| Compound | Symmetry | Functional | Result |
|---|---|---|---|
| intermetallic Hf4NiPt | #97 | r2SCAN | first-neighbor distance r(Ni–Pt) 2.64 angstrom; first-neighbor distance r(Hf–Ni) 2.78 angstrom |
| intermetallic Ag3Au3Zn2 | #63 | r2SCAN | first-neighbor distance r(Au–Zn) 2.59 angstrom; first-neighbor distance r(Ag–Au) 2.75 angstrom; first-neighbor distance r(Ag–Zn) 2.81 angstrom |
| Na4WO5 | P-1 | r2SCAN | first-neighbor distance r(W–O) 1.85 angstrom; first-neighbor distance r(Na–O) 2.27 angstrom |
| La7ZnCl12 | R-3 | r2SCAN+rVV10 | first-neighbor distance r(La–Cl) 2.88 angstrom; first-neighbor distance r(La–Zn) 2.99 angstrom |
| Ti3WCo2 | P4/mmm | r2SCAN | first-neighbor distance r(Ti–Co) 2.60 angstrom; first-neighbor distance r(Ti–W) 2.70 angstrom |
| CuMn5Br12 (copper manganese bromide) | #12 | r2SCAN+U+rVV10 | first-neighbor distance r(Cu–Br) 2.45 angstrom; first-neighbor distance r(Mn–Br) 2.65 angstrom |
| GaCrIrO6 | P42nm | r2SCAN+U | first-neighbor distance r(Ir–O) 1.91 angstrom; first-neighbor distance r(Cr–O) 1.92 angstrom; first-neighbor distance r(Ga–O) 1.95 angstrom |
| Cs2K4Zn2O5 | C2/m | r2SCAN | first-neighbor distance r(Zn–O) 1.87 angstrom; first-neighbor distance r(K–O) 2.61 angstrom; first-neighbor distance r(Cs–O) 3.07 angstrom |
| intermetallic ZrTa3Nb4 | #123 | r2SCAN | first-neighbor distance r(Ta–Nb) 2.85 angstrom; first-neighbor distance r(Zr–Nb) 2.92 angstrom |
| ScCo2RuB (scandium cobalt ruthenium boride) | #123 | r2SCAN | first-neighbor distance r(Co–B) 1.94 angstrom; first-neighbor distance r(Ru–B) 2.04 angstrom; first-neighbor distance r(Sc–Ru) 2.75 angstrom |
| Sr2TiMoO6 (strontium titanium molybdenum oxide) | #12 | r2SCAN+U | first-neighbor distance r(Ti–O) 1.95 angstrom; first-neighbor distance r(Mo–O) 2.00 angstrom; first-neighbor distance r(Sr–O) 2.55 angstrom |
| TlRhF5 (thallium rhodium fluoride) | #15 | r2SCAN | first-neighbor distance r(Rh–F) 1.89 angstrom; first-neighbor distance r(Tl–F) 2.64 angstrom |
| Y5Ir4Si14 (yttrium iridium silicide) | #14 | r2SCAN | first-neighbor distance r(Ir–Si) 2.32 angstrom; dNN(Si–Si) 2.39 angstrom; first-neighbor distance r(Y–Si) 2.95 angstrom |
| Pd3In | Pmmn | r2SCAN | dNN(Pd–Pd) 2.78 angstrom; first-neighbor distance r(Pd–In) 2.79 angstrom |
| RaMg2Se3 | Immm | r2SCAN+rVV10 | first-neighbor distance r(Mg–Se) 2.58 angstrom; first-neighbor distance r(Ra–Se) 3.49 angstrom |
| intermetallic TaVPt2 | #65 | r2SCAN | dNN(Pt–Pt) 2.76 angstrom; dNN(Ta–Ta) 2.76 angstrom; dNN(V–V) 2.76 angstrom |
| intermetallic Ca2Zn3Al5 | #72 | r2SCAN | first-neighbor distance r(Zn–Al) 2.50 angstrom; first-neighbor distance r(Ca–Al) 3.17 angstrom |
| intermetallic Ti6VIr5 | #71 | r2SCAN | first-neighbor distance r(Ti–V) 2.64 angstrom; first-neighbor distance r(Ti–Ir) 2.66 angstrom |
| intermetallic ScNiRhAu | #47 | r2SCAN | first-neighbor distance r(Ni–Au) 2.69 angstrom; first-neighbor distance r(Sc–Rh) 2.69 angstrom |
| Ba4FeIr2O10 (barium iron iridium oxide) | #36 | r2SCAN+U | first-neighbor distance r(Fe–O) 1.84 angstrom; first-neighbor distance r(Ir–O) 1.94 angstrom; first-neighbor distance r(Ba–O) 2.56 angstrom |
| Mn2NiGaC (manganese nickel gallium carbide) | #123 | r2SCAN | first-neighbor distance r(Ni–C) 1.89 angstrom; first-neighbor distance r(Mn–C) 1.96 angstrom; first-neighbor distance r(Mn–Ga) 2.72 angstrom |
| potassium trichlorostannate (KSnCl3) | #62 | r2SCAN+rVV10 | first-neighbor distance r(Sn–Cl) 2.49 angstrom; first-neighbor distance r(K–Cl) 3.16 angstrom |
| intermetallic Y2Zr3Ni4 | #14 | r2SCAN | first-neighbor distance r(Zr–Ni) 2.56 angstrom; dNN(Ni–Ni) 2.57 angstrom; first-neighbor distance r(Y–Ni) 2.81 angstrom |
| ErAlTeO6 | P-31c | r2SCAN | first-neighbor distance r(Al–O) 1.91 angstrom; first-neighbor distance r(Te–O) 1.92 angstrom; first-neighbor distance r(Er–O) 2.27 angstrom |